Hf(MeCp)2Me(OMe) adsorbed on TiN(111), with a full layer of O in the places of the next N, coverage 0.68 per nm², intact by r²SCAN+rVV10 (remark: an idealized termination; a bond of the surface opens) → min. d(O–Ti), adsorbate O to surface Ti 1.93 angstrom, largest change in Hf–O bond distance upon adsorption 0.215 angstrom, largest change in Hf–C bond distance upon adsorption -0.082 angstrom, largest change in C–O bond distance upon adsorption 0.065 angstrom